Simulation summary

According to r2SCAN+rVV10, BaNpS3 (Pnma, orthorhombic) has an on-site magnetic moment m_Np of 2.90 Bohr magnetons.

At the r2SCAN+U level, TlPb2PuCl8 (P2/m, monoclinic) shows an on-site magnetic moment m_Pu of 4.72 Bohr magnetons.

According to r2SCAN+rVV10, K2TlNpCl6 (P21/c) has an on-site magnetic moment m_Np of 3.68 Bohr magnetons.

At the r2SCAN+rVV10 level, Cs2EuNb6Br18 (R-3, rhombohedral) shows an on-site magnetic moment m_Eu of 6.78 Bohr magnetons.

According to r2SCAN+U, Ba2Cu2NiF12 (P-1, triclinic) has an on-site magnetic moment m_Cu of 1.17 Bohr magnetons and an on-site magnetic moment m_Ni of -1.60 Bohr magnetons.

At the r²SCAN level, LaNi3Pt2 (Cmmm, orthorhombic) shows an on-site magnetic moment m_La of -0.07 Bohr magnetons and an on-site magnetic moment m_Pt of 0.16 Bohr magnetons.

At the r2SCAN+U level, CrPu(BO3)2 (R-3, rhombohedral) shows an on-site magnetic moment m_Cr of 2.49 Bohr magnetons and an on-site magnetic moment m_Pu of 4.48 Bohr magnetons.

According to r²SCAN, FeAm4OS6 (P63mc, hexagonal) has an on-site magnetic moment m_Fe of -3.57 Bohr magnetons and an on-site magnetic moment m_O of -0.12 Bohr magnetons.

At the r²SCAN level, U2Pu3NbN6 (C2/m, monoclinic) shows an on-site magnetic moment m_U of -0.88 Bohr magnetons and an on-site magnetic moment m_Nb of -0.38 Bohr magnetons.

According to r2SCAN+U, Fr2RbPuCl6 (Fm-3m, cubic) has an on-site magnetic moment m_Pu of 4.70 Bohr magnetons.

According to r²SCAN, Sc2Zr (C2/m, monoclinic) has an on-site magnetic moment m_Zr of -0.05 Bohr magnetons.

At the r²SCAN level, Ti2CrPt (P4/mmm, tetragonal) shows an on-site magnetic moment m_Ti of -0.35 Bohr magnetons and an on-site magnetic moment m_Cr of 1.22 Bohr magnetons.

At the r²SCAN level, CeNiAs (P-6m2, hexagonal) shows an on-site magnetic moment m_Ce of 0.88 Bohr magnetons and an on-site magnetic moment m_Ni of -0.15 Bohr magnetons.

According to r²SCAN, RhPd4Pt4 (I4/mmm) has an on-site magnetic moment m_Rh of 1.09 Bohr magnetons, an on-site magnetic moment m_Pd of 0.46 Bohr magnetons and an on-site magnetic moment m_Pt of 0.47 Bohr magnetons.

At the r²SCAN level, CsPdTc2O8 (C2/m, monoclinic) shows an on-site magnetic moment m_Pd of 0.65 Bohr magnetons.

According to r2SCAN+U, V5W(PO4)6 (P1, triclinic) has an on-site magnetic moment m_W of -0.43 Bohr magnetons.

According to r²SCAN, Co3Ni4Rh (C2/m, monoclinic) has an on-site magnetic moment m_Rh of 0.78 Bohr magnetons.

At the r²SCAN level, CuRhF6 (P-31c, trigonal) shows an on-site magnetic moment m_Cu of 0.99 Bohr magnetons, an on-site magnetic moment m_Rh of 0.34 Bohr magnetons and an on-site magnetic moment m_F of 0.10 Bohr magnetons.

According to r2SCAN+rVV10, TlAuUSe3 (Cmcm, orthorhombic) has an on-site magnetic moment m_Au of -0.03 Bohr magnetons and an on-site magnetic moment m_U of 2.03 Bohr magnetons.

According to r2SCAN+U, Fr3CrF7 (Pbam, orthorhombic) has an on-site magnetic moment m_Cr of 1.63 Bohr magnetons.

At the r2SCAN+U level, Sr2YbMoO6 (P21/c) shows an on-site magnetic moment m_Yb of 0.81 Bohr magnetons and an on-site magnetic moment m_Mo of -0.48 Bohr magnetons.

At the r2SCAN+rVV10 level, CeEuCuTeSe2 (Cmcm, orthorhombic) shows an on-site magnetic moment m_Ce of 1.04 Bohr magnetons, an on-site magnetic moment m_Eu of 6.86 Bohr magnetons and an on-site magnetic moment m_Se of -0.03 Bohr magnetons.

At the r²SCAN level, Hf2CoCu (Fm-3m, cubic) shows an on-site magnetic moment m_Hf of -0.23 Bohr magnetons, an on-site magnetic moment m_Co of 1.50 Bohr magnetons and an on-site magnetic moment m_Cu of -0.07 Bohr magnetons.

According to r2SCAN+rVV10, Ba2VS4 (P21/m, monoclinic) has an on-site magnetic moment m_V of 0.85 Bohr magnetons.

According to r²SCAN, TaVFe (Imma) has an on-site magnetic moment m_Ta of 0.05 Bohr magnetons, an on-site magnetic moment m_V of -0.35 Bohr magnetons and an on-site magnetic moment m_Fe of 2.00 Bohr magnetons.

At the r²SCAN level, Zr2TiInO (P4/mmm, tetragonal) shows an on-site magnetic moment m_Zr of 0.17 Bohr magnetons and an on-site magnetic moment m_Ti of 0.08 Bohr magnetons.

At the r²SCAN level, Zr2TiAl (Fm-3m, cubic) shows an on-site magnetic moment m_Zr of 0.17 Bohr magnetons, an on-site magnetic moment m_Ti of 1.61 Bohr magnetons and an on-site magnetic moment m_Al of -0.07 Bohr magnetons.

According to r2SCAN+U+rVV10, Bi2MnCl8 (C2/m, monoclinic) has an on-site magnetic moment m_Mn of 4.48 Bohr magnetons.

According to r2SCAN+rVV10, FrNpSe3 (Pm-3m, cubic) has an on-site magnetic moment m_Np of 2.83 Bohr magnetons and an on-site magnetic moment m_Se of -0.28 Bohr magnetons.

According to r2SCAN+rVV10, Na2InNpSe4 (P2/m) has an on-site magnetic moment m_Np of 3.65 Bohr magnetons.

According to r²SCAN, Rh2Pt8Ag (C2/m, monoclinic) has an on-site magnetic moment m_Rh of 0.96 Bohr magnetons.

At the r2SCAN+rVV10 level, RbAgNbBr6 (P-31c) shows an on-site magnetic moment m_Nb of 0.71 Bohr magnetons.